First-principles data

At the SevenNet-0 (machine-learned potential) level, Rb<sub>2</sub>CdF<sub>4</sub> [I4/mmm] (remark: without LO-TO splitting) shows a highest Γ-point phonon frequency of 365 cm⁻¹.

At the PET-OMat-S (machine-learned potential) level, YTi<sub>3</sub> [Cmcm] shows a ΔE<sub>f</sub> of 0.21 eV per atom.

According to r2SCAN, Rb<sub>4</sub>Pd<sub>2</sub>AsP<sub>3</sub> [Pm] has a D<sub>calc</sub> of 4.071 g cm⁻³, an average nearest-neighbor distance of 2.752 Å, a unit-cell edge length a of 6.650 Å, a unit-cell parameter b of 6.079 Å, a lattice constant c of 7.982 Å and an angle β between the conventional lattice vectors a and c of 114.0 °.

At the v2-sregTM level, HfZrS2Te2 [Cm] (-1% biaxial strain in the (100) plane) shows an electronic DOS in a window of about ±0.2 eV centered on the Fermi energy of 0.113 states/eV per atom.